DFT results

| Compound | Functional | Minimum interfacial distance [Å] | Interface dipole [eV] |
|---|---|---|---|
| Pm-3m CuAu3 (110)/Pnma Sr3GeO (100) interface | r2SCAN+rVV10 | 2.54 | 2.92 |
| Fm-3m Au(110) on F-43m CuI(110) | r2SCAN+rVV10 | 2.54 | 0.0289 |
| P4/mmm CoPt(001) on Ibam SiSe2(010) | r2SCAN+rVV10 | 2.26 | -0.684 |
| P21/c Pt5Se4 (001)/Fm-3m Li2Te (110) interface | r2SCAN+rVV10 | 2.60 | 0.858 |
| Im-3m Li (110)/R-3m B6As (10-11) interface | r2SCAN+rVV10 | 2.10 | -1.33 |
| Pmmn Cu3Al (100)/Fmmm Cs2P3 (001) interface | r2SCAN+rVV10 | 3.52 | 3.43 |
| Fm-3m Ac (110)/Pnma P2O5 (100) interface | r2SCAN+rVV10 | 2.35 | -2.41 |
| Im-3m W (110)/F-43m HoAuSn (110) interface | r2SCAN+rVV10 | 2.74 | 1.03 |